O7 Si2 Y2 [P2$_1$/m], uniaxial [100] strain of +2%
functional: DFT (PBE)
harmonic average of the effective mass of holes over crystal directions: 4.628 m0

YGa4AlN6 [P3m1]
functional: PET-MAD-S 1.6 (machine-learned potential)
formation energy from the elements: -0.89 eV atom⁻¹

O3-NaCrO$_2$
functional: rSCAN
maximum site-projected spin moment: 2.903 μB

Ag1 Au1 Pd6 Sn4 [P$\bar{3}$m1], external pressure of 3 GPa
functional: DFT (PBE)
remark: doubtful
average DOS within approximately ±0.4 eV of the Fermi level: 0.365 states/eV per atom

Al1 B1 N2 [P3m1]
functional: MACE-MPA-0 (machine-learned potential)
total-energy difference E − E_Cm: 32.85 meV atom⁻¹

Cr1 Mg2 O8 Se1 [Amm2]
functional: DFT (PBEsol)
remark: doubtful
harmonic average of the effective mass of holes over crystal directions: 2.042 m0

Hf3 S8 Zr1 [P2/m]
functional: GLLB-SC
remark: doubtful
CBM effective mass: 0.64 m0

Ge4 Ta3 Zr1 [Pmm2]
functional: DFT-LDA
remark: doubtful: it includes the strain energy of another functional's geometry
formation energy from the elements: -0.26 eV atom⁻¹